Computed values

With LDA (VWN), we obtain for InMgRhTi [F-43m, cubic] a hole effective mass m_h* harmonically averaged over directions of 0.938 m0.

With r2SCAN+D3(BJ), we obtain for I4LiSc [P2/m, monoclinic] (remark: doubtful) a hole effective mass m_h* harmonically averaged over directions of 0.946 m0.

With r2SCAN+D3(BJ), we obtain for CdHg2Mg3Se2Te4 [P1, triclinic] (remark: doubtful) a hole effective mass m_h* harmonically averaged over directions of 0.594 m0.

With r2SCAN meta-GGA, we obtain for AuBr3Cs4 [Cmmm, orthorhombic] (remark: doubtful) a hole effective mass m_h* harmonically averaged over directions of 2.388 m0.

Calculations on S4Se2Sn2Zr [P3m1, trigonal] with r2SCAN+D3(BJ) yield a hole effective mass m_h* harmonically averaged over directions of 0.349 m0.

With r2SCAN+D3(BJ), we obtain for CaBi2S4 [R-3m] a hole effective mass m_h* harmonically averaged over directions of 0.848 m0.

Calculations on Cu2ZnHfSe4 [I-4] with GGA-PBEsol yield a hole effective mass m_h* harmonically averaged over directions of 0.639 m0, a Hill shear modulus of 15.95 GPa, an isotropic Young's modulus in the Voigt–Reuss–Hill (VRH) scheme of 44.49 GPa, a second-order elastic constant C11 of 85.01 GPa and a second-order elastic constant C12 of 61.75 GPa.

With BEEF-vdW, we obtain for PbSeTeZn [R3m, rhombohedral] a hole effective mass m_h* harmonically averaged over directions of 0.341 m0.

With PBEsol+U, we obtain for CaBi2TiO6 [R3] (remark: doubtful) a hole effective mass m_h* harmonically averaged over directions of 2.011 m0.

Calculations on Br2CsIn [C2/c, monoclinic] with DFT-LDA (remark: doubtful: it relaxed to a cell whose proportions differ from the given one's by over 8%) yield a hole effective mass m_h* harmonically averaged over directions of 0.525 m0.

With HISS+SOC, we obtain for GaLaSe2 [P21, monoclinic] (remark: doubtful) a hole effective mass m_h* harmonically averaged over directions of 0.571 m0.

Calculations on RbK3Na2As2 [P3m1] with r2SCAN meta-GGA yield a hole effective mass m_h* harmonically averaged over directions of 0.935 m0.